[r2SCAN+rVV10] RePOCl8 (Pnma): formation enthalpy = -1.06 eV/atom